Computed values

bare Cu(111), reaction C6H9* + H2O → BuCCH + OH* at a full inhibitor layer of 1-hexyne (bound by BuCCH → C6H9* + ½ H2; 6.1 per nm²), 1.48 nm² cell, gas at 10 Pa / transition-state theory on rev-vdW-DF2//r2SCAN+rVV10 (remark: r2SCAN+rVV10 missed its lab check on layers' densities and losses; includes a rearrangement of the surface; other bonds change too) / log10 of net reaction events per site per second at 150 °C, disregarding competing reactions: -9.5 / log10 of net reaction events per site per second at 250 °C, disregarding competing reactions: -6.8 / log10 of net reaction events per site per second at 350 °C, disregarding competing reactions: -5.5 / log10 of net reaction events per site per second at 450 °C, disregarding competing reactions: -4.8
a-HfO$_2$ with an OH site density of 6.7 sites/nm², reaction O-H* + HfCl4 → O-HfCl3* + HCl at a full inhibitor layer of pinacolborane (bound by HBpin + H* → BC6H12O2* + H2; 3.3 per nm²), surface cell area 1.19 nm², p = 10 Pa / transition-state theory on rev-vdW-DF2//r2SCAN+rVV10 (remark: not checked against measurements; from a constrained structure, not a true saddle; includes a rearrangement of the surface; one patch of a glass that a learned potential made; other bonds change too; the separated products may be too high; the true top may be higher; with estimated vibrations) / log10 of net reaction events per site per second at 150 °C, disregarding competing reactions: -22.4 / log10 of net reaction events per site per second at 250 °C, disregarding competing reactions: -18.4 / log10 of net reaction events per site per second at 350 °C, disregarding competing reactions: -15.6
amorphous Al2O3 with 7.2 OH per nm², reaction [C5H7O2]* + MoCl5 → Cl* + [C5H7O2]MoCl4* at a full inhibitor layer of acetylacetone (enol) (bound by Hacac + OH* → C5H7O2* + H2O; 3.6 per nm²), less one molecule per cell,, 1.11 nm² cell, gas at 10 Pa / transition-state theory on r2SCAN+rVV10 (remark: not checked against measurements; an unconfirmed saddle; one patch of a glass that a learned potential made; the product can fall back, so it assumes a further step that takes 1 s; the slab has a lower form; with estimated vibrations) / log10 of net reaction events per site per second at 250 °C, disregarding competing reactions: -13.5 / log10 of net reaction events per site per second at 400 °C, disregarding competing reactions: -13.6 / log10 of net reaction events per site per second at 550 °C, disregarding competing reactions: -13.6
methylated a-SiO$_2$ representing SiOCH, with surface densities of 2.8 nm⁻² for Si-CH$_3$ and 1.4 nm⁻² for OH, reaction O-H* + Mn(iPr-amd)2 → O-Mn(iPr-amd)* + HiPr-amd (Mn(iPr-amd)2 = bis(N,N'-diisopropylacetamidinato)manganese), surface cell area 1.45 nm², p = 10 Pa / transition-state theory on HSE06-D3(BJ)//r2SCAN+rVV10 (remark: r2SCAN+rVV10 missed its lab check on sticking probabilities; an upper limit; no saddle was found; one patch of a glass that a learned potential made; the slab may have a lower form) / log10 of net reaction events per site per second at 150 °C, disregarding competing reactions: 4.1 / log10 of net reaction events per site per second at 250 °C, disregarding competing reactions: 4.1 / log10 of net reaction events per site per second at 350 °C, disregarding competing reactions: 4.1 / log10 of net reaction events per site per second at 450 °C, disregarding competing reactions: 4.0